First-principles data

Formula	Space group	Case	Method	Remark	Result
gaseous ScBr3	-	name: scandium tribromide	ωB97X-D3(BJ)	-	harmonic wavenumber (mode 1 of 6 in ascending order) 59 cm-1; harmonic wavenumber (mode 2 of 6 in ascending order) 60 cm-1; harmonic wavenumber (mode 3 of 6 in ascending order) 62 cm-1; harmonic wavenumber (mode 4 of 6 in ascending order) 224 cm-1; harmonic wavenumber (mode 5 of 6 in ascending order) 404 cm-1; harmonic wavenumber (mode 6 of 6 in ascending order) 404 cm-1
Si0.5Ge0.5(100)-(2×1) slab with every dimer atom bonded to a single H	-	etch step (*Ge)2(*SiH)GeH + Cl2(g) → (*Ge)2GeHCl + *SiHCl (Cl2 breaking the Ge-Si dimer bond), cell area 1.22 nm²	rev-vdW-DF2//r²SCAN+rVV10	not checked against measurements; one random arrangement of the alloy	adsorption energy before reaction (negative if bound) -0.26 eV; reaction energy (from the separated reactants to the product) -3.03 eV
N_O in amorphous In-Ga-Zn-O (In:Ga:Zn = 4:1:1)	-	at an O site with original bond lengths of 1.85 and 1.87 Å (Ga–O) and 2.13 Å (In–O)	r2SCAN	a learned potential made the glass; not checked against measurements, and a related check on crystals missed; one site in one model	transition level above valence band (+1/-1) 0.52 eV
hydroxylated monoclinic HfO2(001) with 7.6×10¹⁴ bridging OH/cm², after adsorbing 0.9×10¹⁴ HCl/cm²	-	reaction HCl(g) → HCl(surface, split or whole), cell area 1.05 nm²	HSE06//r²SCAN+rVV10	not checked against measurements	mean reaction energy (from zero up to this coverage) -1.34 eV
the gas-phase dissociative electron attachment e⁻ + CrO2F2 → CrOF2 + O⁻	-	-	CCSD(T)//ωB97X-D3(BJ)	not checked against measurements; some of this molecule's thresholds have a large triples correction	thermochemical threshold energy at 0 K 3.08 eV
Al at the Σ3 (112)[1-10] symmetric tilt grain boundary in fcc Ir	-	substituting for Ir, 5.52 solute atoms per nm²	PBEsol with spin–orbit coupling + Landauer transport	the same calculation in r2SCAN missed its lab check on pure metals' clean boundaries; may not be converged	specific resistance added to the clean boundary's 0.175 fΩ m²; specific resistance 0.777 fΩ m²; mean electron reflection probability 59.6 %; Landauer conductance per area 0.7677 ×10¹⁵ S/m²
cubic BAs	-	Fe incorporated on the B sublattice, q = +1	PBEsol	from a small supercell, whose images affect the defect strongly	distance from Fe to As (the 4 nearest As) 2.20 Å; stretching force constant between Fe and As (the 4 nearest As) 12.9 eV/Å²
am-InGaZnO4	-	O atom (bonded to 2 In, 1 Ga and 1 Zn at 1.93 to 2.27 Å) (the higher in coupling of 2 such), pristine, quenched model 6	LAK on r²SCAN geometries	such values missed their lab check; a learned potential made the glass	quadrupole coupling C_Q of ¹⁷O 1.89 MHz
the reaction CH3CH(CH3)NC* → CH3CH(CH2)NC* + H* on Ni(111)	-	-	harmonic transition-state theory on optB88-vdW//rev-vdW-DF2	the same calculation in rev-vdW-DF2 missed its lab check on barriers	log10 of the forward rate constant in s⁻¹ (200 °C) 3.0; log10 of the forward rate constant in s⁻¹ (300 °C) 4.6; log10 of the forward rate constant in s⁻¹ (400 °C) 5.7; log10 of the backward rate constant in s⁻¹ (300 °C, per site at unit coverages) 8.2
the gas-phase reaction Hf(CH3)2Cp2 + HOSiH2OSiH2OH → Hf(OSiH2OSiH2OH)(CH3)2Cp + CpH	-	second reactant: a molecular model of a pair of neighbouring silanols; surface modeled: silica	ωB97X-D3(BJ)	another of the model's groups binds in the highest saddle, which may lie too low	activation entropy at 298 K and 1 bar (from separated reactants, singlet path) -217.0 J/(mol K); zero-point contribution to the activation enthalpy (from separated reactants, singlet path) -10.6 kJ/mol
W5Si3	I4/mcm	interstitial N	r2SCAN	-	relaxation volume (192-site supercell) 5.4 Å³; distance from the defect atom to the nearest Si atom 1.85 Å; Bader charge of the N defect atom -2.13 e
gas-phase negative ion formation via e⁻ + HfCl4(AsH3) → HfCl3(AsH3) + Cl⁻	-	-	r²SCAN-D4//ωB97X-D3(BJ)	not checked against measurements	thermochemical threshold energy at 0 K 1.53 eV
diamond cubic Si	-	substitutional N atom, defect charge -1, N in a relaxed off-site position, scattering by free carriers excluded, 1e20 defects per cm³	PBEsol (partly with r²SCAN force constants) + T-matrix and Boltzmann transport	the same calculation in r2SCAN missed its lab check on dopants that give free carriers; from a small supercell, whose images affect the defect strongly; sensitive to a small gap between the defect's levels	reduction of the lattice thermal conductivity at 300 K 60 %; added thermal resistivity at 300 K 12 m K/kW
the reaction CH2CH2OH* → CH2CHOH* + H* on Mo(110)	-	-	harmonic transition-state theory on r²SCAN+rVV10//rev-vdW-DF2	the same calculation in rev-vdW-DF2 missed its lab check on barriers	log10 of the forward rate constant in s⁻¹ (200 °C) 10.9; log10 of the forward rate constant in s⁻¹ (300 °C) 11.2; log10 of the forward rate constant in s⁻¹ (400 °C) 11.5; log10 of the backward rate constant in s⁻¹ (300 °C, per site at unit coverages) 5.4
gaseous Nb(O)H3⁻	-	doublet, anion of: trihydridooxoniobium	ωB97X-D3(BJ)	-	Hirshfeld charge on the Nb atom 0.30 e; Hirshfeld charge on the O atom -0.51 e; least positive Hirshfeld charge on one H atom -0.28 e; most positive Hirshfeld charge on one H atom -0.25 e; Hirshfeld spin population on the Nb atom 0.93; Hirshfeld spin population on the O atom -0.01
P21/c ZrO2 with 6.25% of the cations replaced by Lu, charge-balanced by O vacancies at 1.56% site concentration	-	film constrained in plane to the (001) net of the polar phase, biaxially strained by +2%, own lowest-energy orientation, alloy modeled by one Zr30Lu2O63 SQS	PBEsol	not checked against measurements	mean static permittivity (at fixed strain) 20.1; static permittivity normal to the film (at fixed strain, with its long axis in the film's plane and its twofold axis in the film's plane) 22.6; mean optical permittivity 5.20; lowest principal static permittivity (at fixed strain) 17.1; middle principal static permittivity (at fixed strain) 20.5; highest principal static permittivity (at fixed strain) 22.6
splitting of the Si–N linkage of Si(OSiH3)(NH2)2-NHSiH3 (a molecular model of silicon oxynitride) by the HF2⁻ anion in aqueous media	-	extra explicit waters: 3, etchant: 1 M, mechanism: associative	ωB97M-V/SMD//B3LYP-D4	this method missed its lab check; in ωB97M-V/SMD it lies below a neighboring minimum, so is no barrier from that side	Gibbs energy of the second transition state relative to the separated reactants (H transfer, 25 °C) 46.0 kJ/mol; Gibbs energy of the third transition state relative to the separated reactants (H transfer, 25 °C) 47.9 kJ/mol
baddeleyite (ZrO2)	-	Al incorporated on the Zr sublattice, spin magnetic moments of 2 and 1 μB in charge states +1 and 0, respectively	HSE06	the same atoms are lower as another defect; such values missed their lab check	effective phonon energy (charge +1, along the +1/0 configuration coordinate) 35 meV; relaxation energy (charge 0, from the geometry of charge +1) 1.17 eV; Huang Rhys factor (charge 0, from the geometry of charge +1) 26; effective phonon energy (charge 0, along the +1/0 configuration coordinate) 39 meV; emission width at 0 K (electron capture at charge +1) 0.53 eV
alpha-quartz SiO2	P3221	C on Si's site next to N on O's site, charge -1, atom: C with 1 N at 1.32 Å and 3 O at 1.45 to 1.49 Å, part of the defect	PBEsol ΔSCF on r²SCAN geometries	such values missed their lab check	core-level C 1s binding-energy shift (relative to C on Si's site at charge 0) -3.02 eV
non-crystalline Ga-Zn oxide of metal composition Ga:Zn = 1:2	-	Ga atom (neighbours O at 1.83, 1.90 and 1.93 Å; nearest metal Ga at 2.73 Å; 1.97 Å from the defect) with the most spin in its sphere at an O vacancy (charge +1; the missing O was bonded to 1 Ga and 3 Zn; nearest metals Ga at 2.0 Å, Zn at 2.2 Å, Zn at 2.3 Å, Zn at 2.7 Å and Zn at 3.3 Å)	HSE06 on r²SCAN geometries	not checked against measurements; a learned potential made the glass; this method's Ga and In couplings were 30 to 70% too small in two measured radicals; the isotropic part lacks core polarization; this form is never the stable one in HSE06	isotropic ⁶⁹Ga hyperfine coupling 2327 MHz; principal ⁶⁹Ga hyperfine value (smallest in size) 2259 MHz; principal ⁶⁹Ga hyperfine value (middle in size) 2260 MHz; principal ⁶⁹Ga hyperfine value (largest in size) 2462 MHz
the gas-phase ion-pair formation e⁻ + AlEt3 → AlEt2⁺ + C2H5⁻ + e⁻	-	-	r²SCAN-D4//ωB97X-D3(BJ)	not checked against measurements	thermochemical threshold energy at 0 K 9.55 eV
C15 Bi2Rb	-	cell and coordinates from the r²SCAN meta-GGA	LAK	without dispersion, so weakly bound layers or chains may lie too far apart	ballistic conductance per area (across the (001) plane) 0.512 ×10¹⁵ S/m²; ballistic conductance per area (across the (110) plane) 0.521 ×10¹⁵ S/m²; ballistic conductance per area (across the (111) plane) 0.464 ×10¹⁵ S/m²
amorphous TiO2 film surface with an areal OH density of 4.1/nm²	-	MoO2Cl2 adsorbed on a full inhibitor layer of butanethiol (bound by BuSH + OH* → C4H9S* + H2O; 2.7 per nm²), supercell area 1.46 nm², p_gas = 10 Pa	transition-state theory on rev-vdW-DF2//r²SCAN+rVV10	not checked against measurements; one patch of a glass that a learned potential made; with estimated vibrations	log10 of the equilibrium fractional coverage by the intact molecule, ignoring reactions (400 °C) -5.5
gas-phase dissociative ionization e⁻ + LuMe → Lu⁺ + CH3 + 2 e⁻	-	-	B2GP-PLYP-D3(BJ)//ωB97X-D3(BJ)	not checked against measurements	thermochemical threshold energy at 0 K 8.36 eV
bare W(110)	-	reaction Hf(MeCp)2Me(OMe) → Hf(MeCp)2(OMe)* + Me* (Hf(MeCp)2Me(OMe) = methoxo(methyl)bis(methylcyclopentadienyl)hafnium) at a full inhibitor layer of trimethoxy(propyl)silane (bound by Si(nPr)(OMe)3 → SiC5H13O2* + CH2O* + ½ H2; 2.0 per nm²), less one molecule per cell,, 1.48 nm² cell, gas at 10 Pa	transition-state theory on optB88-vdW//r²SCAN+rVV10	not checked against measurements; from a constrained structure, not a true saddle; other bonds change too; the reference layer relaxed to a lower form; with estimated vibrations	log10 of the reverse rate constant in s⁻¹ (250 °C) 10.0
amorphous In-Ga-Zn oxide (In:Ga:Zn = 1:2:1)	-	O atom (bonded to 3 Ga; 3.96 Å from the defect) at interstitial H (charge -1; as H on metal; nearest metals In at 1.8 Å, In at 2.6 Å, In at 3.2 Å, In at 3.4 Å and Ga at 3.4 Å)	LAK on r²SCAN geometries	such values missed their lab check; a learned potential made the glass; usually not the lowest form at this charge; the sign means little, as η is near 1	quadrupole coupling C_Q of ¹⁷O -4.60 MHz
amorphous 10:1:1 indium-gallium-zinc oxide	-	Zn atom (bonded to 4 O; 3.24 Å from the defect) at interstitial H (charge -1; as a hydroxyl; nearest metals In at 2.6 Å, Ga at 2.7 Å, In at 2.7 Å, In at 3.1 Å and Zn at 3.2 Å)	r2SCAN	not checked against measurements; a learned potential made the glass; metals trap two of the electrons, and in HSE06 such forms are almost never as stable as charge +1; includes a lasting rearrangement of the glass; without the cell's charged background, about 0.2 eV higher per unit of positive charge; with the core hole its sign may differ	initial-state Zn 1s binding-energy shift (relative to its element's mean in the defect-free film) 0.11 eV; initial-state Zn 1s binding-energy shift (relative to the same atom without the defect) 0.11 eV
the gas-phase ion-pair formation e⁻ + Si(vinyl)Cl2 → Si(vinyl)Cl⁺ + Cl⁻ + e⁻	-	-	PBE0-D3(BJ)//ωB97X-D3(BJ)	not checked against measurements	thermochemical threshold energy at 0 K 8.23 eV
CHCCHCCF2 adsorbate on the aluminum-terminated (001) face of θ-CuAl2	-	-	rev-vdW-DF2	-	shortest bond from adsorbate C to surface Al 1.98 Å; longest C-H bond length within the adsorbate 1.11 Å; longest C-C bond length within the adsorbate 1.48 Å; C-F bond length within the adsorbate 1.34 Å
Cu2Al3	P-3m1	0.2 at.% excess Cu	PBEsol + transition-state theory with r²SCAN vibrations	the same calculation in r2SCAN missed its lab check on diffusion in compounds; a lower path may exist	Arrhenius activation energy at 300 °C of the net-transport (not tracer) diffusivity of whole formula units (in the basal plane) 1.30 eV; log10 of the net-transport (not tracer) diffusivity of whole formula units in cm²/s at 100 °C (in the basal plane) -18.6; log10 of the net-transport (not tracer) diffusivity of whole formula units in cm²/s at 300 °C (in the basal plane) -12.5; log10 of the net-transport (not tracer) diffusivity of whole formula units in cm²/s at 400 °C (in the basal plane) -10.8
non-crystalline Ga-Zn oxide of metal composition Ga:Zn = 1:5	-	O atom (bonded to 4 Zn; 3.01 Å from the defect) at an O vacancy (charge 0; the missing O was bonded to 1 Ga and 3 Zn; nearest metals Zn at 1.3 Å, Zn at 1.6 Å, Zn at 1.8 Å, Ga at 2.3 Å and Zn at 3.3 Å)	r2SCAN	such values missed their lab check; a learned potential made the glass	quadrupole coupling C_Q of ¹⁷O 1.77 MHz; field-gradient asymmetry η 0.53
β-Si3N4	P63/m	C on Si's site next to Hf on Si's site, charge +1, C1 symmetry, local vibrational mode: the highest of 3, mainly a stretch of N-C	PBEsol at r²SCAN's lattice	-	harmonic wavenumber 1370 cm-1